formula; system; method; remark; activation barrier in the forward direction [eV]; reverse reaction barrier [eV]; reaction energy [eV]
near-interface oxygen vacancy in a-HfO2/a-InGaZnO4; 2.4 Å into the amorphous InGaZnO4 from interface 1, total charge +2, reaction: H in the O vacancy + H on a nearby anion → the vacancy + H2; HSE; "one path at one site in one model; not checked against measurements"; 1.00; 0.57; 0.43
threefold-coordinated Si atom (C_3≡Si•) near the interface of SiO2 on polar 4H-SiC faces; 0.8 Å into the 4H-SiC from interface 1, the Si face, (0001), of 4H-SiC against SiO2, total charge 0, reaction: Si-H → H in one of that atom's back bonds; r²SCAN; "one path at one site in one model; the same calculation in HSE06 missed its lab check"; 3.30; 0.17; 3.13
near-interface oxygen vacancy in a-SiO2/a-InGaZnO4; 1.6 Å into the amorphous SiO2 from interface 1, total charge 0, reaction: the O vacancy + H2 → 2 H on its cations; HSE; "one path at one site in one model; the bonds that change differ from those named; may include a change elsewhere in the stack; not checked against measurements"; 1.84; 2.20; -0.36
Si3≡Si• dangling bond near the SiO2/Si(001) interface; 0.7 Å into the Si from interface 2, total charge 0, reaction: Si-H → bare Si + H on a nearby anion; HSE; "one path at one site in one model; this method missed its lab check"; 2.39; 0.06; 2.32
a Ge dangling bond (backed by three Ge) near the interface of GeO2 on Ge(001); 1.5 Å into the Ge from interface 2, total charge +1, reaction: Ge-H → bare Ge + H in a nearby bond; HSE; "one path at one site in one model; a carrier stays in the bands, so the reacting atoms have another charge; not checked against measurements"; 2.04; 0.62; 1.41
near-interface regular Ga–O bond, a-Al2O3 on a-InGa3Zn2O8; 0.9 Å into the amorphous InGa3Zn2O8 from interface 2, total charge 0, reaction: Ga-O + H2 → Ga-H + H-O; HSE; "one path at one site in one model; not checked against measurements"; 0.95; 0.42; 0.53